r2SCAN+U gives CaCo(SeO4)2 in R-3, no. 148 an electron density of states mass of 0.31 m_e, an effective density of conduction states at 300 K of 4.4e+18 per cm³, a distance to the next conduction band of its spin of 0.51 eV, a distance to the conduction bottom of the other spin of 0.09 eV, a hole mass of 5.3 m_e and a hole density of states mass of 8.9 m_e.

r2SCAN+rVV10 gives Pr2O2IBr in P4mm, no. 99 an electron density of states mass of 1.9 m_e, an effective density of conduction states at 300 K of 6.6e+19 per cm³, a distance to the next conduction band of 0.11 eV, a hole mass of 1.2 m_e, a hole density of states mass of 3.5 m_e and an effective density of valence states at 300 K of 1.7e+20 per cm³.